Formula  Space group  System  Theory  Remark  Result
Cu2NiTeO6  I212121  (101) surface  r2SCAN+U  -  surface energy γ 1.12 J m⁻²
Gd-Co-Sn compound GdCo4Sn6  I-42m, #121  (001) surface plane  DFT (r2SCAN)  on (001), with the saddle 0.29 eV below the gas  activation barrier Ea for dissociative adsorption of H2O(g) calculated with the r2SCAN functional 0.00 eV